First-principles data

DFT (r2SCAN) predicts that CuIn2AsTe2 in I-4m2 has a formation energy from the elements of -0.37 eV per atom.
DFT (r2SCAN) predicts that Nb12Al3C8 in P63/mcm, hexagonal has a V/N of 13.4 Å³/atom.
r2SCAN+rVV10 gives Y9In3N2 in P-3m1, trigonal a bulk modulus B0 of 73 GPa.
DFT (r2SCAN) gives Cs16SeF15 in Fm-3m, cubic (remark: the magnetic order is undecided) a highest magnetic moment on any atom of 0.75 Bohr magnetons and a magnetization of 0.01 T.
DFT (r2SCAN) gives Hf3Al2 in P4/mbm, tetragonal a G-modulus of 86 GPa and a Young's modulus of 208 GPa.
a hydrogen-like model (on r2SCAN+rVV10's band mass) gives interstitial Na in MgCd3Te4 in P-43m (remark: a hydrogen-like estimate) a depth of the donor charge transition level from the CBM of 0.02 eV and a distance of the deepest charge transition level from the closer band edge of 0.02 eV.
DFT (r2SCAN) gives the (101) surface of K3Au5In in Imma, orthorhombic a surface formation energy of 0.44 J/m^2.
rev-vdW-DF2 predicts that Ca2SeI2 in R-3m, rhombohedral has a net spin moment of 0.00 μB per atom.
r2SCAN+U gives Cu2NiTeO6 in Ibca, orthorhombic a D_calc of 6.24 g cm⁻³ and a formation energy ΔEcp relative to the most competing phases of 12 meV atom⁻¹.
r2SCAN+U gives SrLaMnSbO6 in Pc a formation energy from the elements of -2.73 eV per atom.
RPBE gives the (311) surface of Ni5B2 in C2/c, monoclinic (no spin) a surface formation energy of 2.04 J/m^2.
DFT (r2SCAN) gives Cu3Mn(BrO3)6 in P-1, triclinic (remark: the magnetic order is undecided) a highest magnetic moment on any atom of 4.07 Bohr magnetons, a magnetization of 0.12 T and an energy by which FM order is favored over the best competing order of -5 meV per magnetic atom.
hybrid DFT (HSE06) gives MgMnTi2O6 in R3, rhombohedral a highest magnetic moment on any atom of 4.16 Bohr magnetons, a magnetization of 0.00 T and an energy by which FM order is favored over the best competing order of -3 meV per magnetic atom.
DFT (r2SCAN) gives the (130) surface of YZr4N6 in Cmcm, orthorhombic a surface formation energy of 1.56 J/m^2.
the study of a defect (r2SCAN, against HSE06's band edges) gives interstitial P in MgHgSi2P4 in I-4 a defect formation energy for a midgap Fermi level, minimized over the allowed atomic chemical potentials of 2.58 eV and a formation energy of the interstitial with the Fermi level at midgap, referenced to the pure element of 2.50 eV.
DFT (r2SCAN) gives petedunnite (CaZnSi2O6) in C2/c an elongation of the crystal's equilibrium form of 1.1, a flatness of the Wulff construction of 1.197, a fractional area of the dominant set of symmetry-equivalent faces on the Wulff polyhedron of 43 %, a surface energy weighted by Wulff facet area fractions of 0.99 J/m^2, a 5 nm particle formation energy of -2.782 eV per atom and a particle sphericity from the Wulff construction of 0.89.
DFT (r2SCAN) predicts that In3AsTe3 in Cm has an optical dielectric constant calculated with r2SCAN of 10.98.
DFT (r2SCAN) predicts that a neutral vacancy on the Pt sublattice (V_{Pt}) in LiPt2 in Fd-3m, cubic (Pt-rich) has a formation energy of 1.85 eV.
DFT (r2SCAN) gives Gd3TlO in Pm-3m, cubic a D_calc of 10.17 g cm⁻³, a formation energy ΔEcp relative to the most competing phases of 15 meV atom⁻¹, a cohesive energy per atom of 4.86 eV per atom and a density of states at the Fermi level of 0.41 per eV per atom.
DFT (r2SCAN) predicts that TbWB4 in Pbam, orthorhombic has a V/N of 10.6 Å³/atom.
r2SCAN+U+rVV10 gives Ti2VO4 in Fdd2, orthorhombic a highest magnetic moment on any atom of 1.99 Bohr magnetons and a magnetization of 0.16 T.
r2SCAN+rVV10 gives the (213) surface of AgCuCdSnSe4 in I-4, tetragonal a surface formation energy of 0.56 J/m^2.
r2SCAN+rVV10 gives Y4BiTe3 in I4/mmm a D_calc of 6.68 g cm⁻³, a formation energy ΔEcp relative to the most competing phases of 18 meV atom⁻¹, a cohesive energy per atom of 4.89 eV per atom and a density of states at the Fermi level of 0.51 per eV per atom.
r2SCAN+rVV10 gives Ti3CrCo2 in Cmmm a V/N of 13.4 Å³/atom.
r2SCAN+rVV10 predicts that the (001) surface of anti-Ruddlesden–Popper Ca4As2O has a surface formation energy of 0.74 J/m^2.
DFT (r2SCAN) gives CaZn2N2 in P-3m1 a V/N of 12.3 Å³/atom.
hybrid DFT (HSE06) gives maricite-type AgMgVO4 a V/N of 12.1 Å³/atom.
DFT (r2SCAN) gives the (10-2) surface of BaMgP2O7 (barium magnesium pyrophosphate) in P21/c, monoclinic a surface formation energy of 0.72 J/m^2.
DFT (r2SCAN) predicts that Ba17MgCr12S36 in P1, triclinic has a V/N of 23.8 Å³/atom.
r2SCAN+rVV10 predicts that the (001) surface of Ba8Bi4O17 in Cm, monoclinic has a surface formation energy of 0.80 J/m^2.
DFT (r2SCAN) gives the (113) surface of La2PdCu3 in Fmmm a work function of 3.06 eV.
DFT (r2SCAN) predicts that an Al interstitial defect (Al_{i}) in Zr5O2N5 in C2/m, monoclinic has an Al–host binding energy for a single guest atom of -3.05 eV, a voltage for inserting one aluminum atom of -1.02 V, a ΔV on adding one Al atom of 14.5 Å^3 and a net cell magnetic moment change ΔM for one added Al atom of 0.00 Bohr magnetons.